Computed values

Compound  Space group  Theory  Result
Ca3PCl3 perovskite  -  r2SCAN+rVV10  linear pressure coefficient of Eg -51.2 meV/GPa; calculated dE_g/d ln V 2.33 eV; calculated V(∂Eg^dir/∂V) 2.33 eV; bulk modulus under hydrostatic loading 45.5 GPa
Cu3Ag  I4/mmm  r²SCAN  Cu-3d N(EF) per eV per Cu atom 0.091; Ag-4d N(EF) per eV per Ag atom 0.056
ScCo6Si4  P-6m2  r²SCAN  calculated density 6.58 g cm⁻³
Na3Pr(BO3)2  P21/c  r²SCAN  compression modulus 66 GPa